First-principles data

| Formula | Case | Functional | Remark | Result |
|---|---|---|---|---|
| polar orthorhombic (Pca21) Hf0.5Zr0.5O2 with Ga on 6.25% of the cation sites and compensating vacancies on 1.56% of the O sites | (111) film at +2% biaxial strain, one quasi-random Hf15Zr15Ga2O63 cell, uniform polarization reversal with oxygen crossing the cation planes, through Pbcm | DFT (r2SCAN) | not checked against measurements | energy barrier to polarisation reversal, ΔEb 175.5 meV per formula unit; energy of the switched state relative to the initial state, with the dopant sites unchanged 11.2 meV per formula unit; spontaneous polarisation along c, taken as half the switched charge 77.9 μC/cm² |
| Pca2₁ HfO₂ with Y on 3.12% and Ta on 3.12% of the cation sites | unstressed, one Hf₃₀YTaO₆₄ SQS, +P to −P along the lowest unconstrained path located, 32 f.u. switched | DFT (r2SCAN) | not checked against measurements | energy barrier to polarisation reversal, ΔEb 62.5 meV per formula unit |
| polar orthorhombic (Pca21) ZrO2 with Cd on 3.12% of the cation sites and compensating vacancies on 1.56% of the O sites | stress-free, one quasi-random Zr31CdO63 cell, uniform polarization reversal through the tetragonal structure | DFT (PBEsol) | not checked against measurements | energy barrier to polarisation reversal, ΔEb 31.4 meV per formula unit; energy of the switched state relative to the initial state, with the dopant sites unchanged 8.9 meV per formula unit; spontaneous polarisation along c, taken as half the switched charge 50.0 μC/cm² |
| wurtzite AlN with Gd on 16.7% of the cation sites | (0001) film at +2% biaxial strain, one quasi-random Al40Gd8N48 cell, lowest unconstrained path found for polarization reversal in 48 formula units | DFT-LDA | not checked against measurements | energy barrier to polarisation reversal, ΔEb 59.2 meV per formula unit |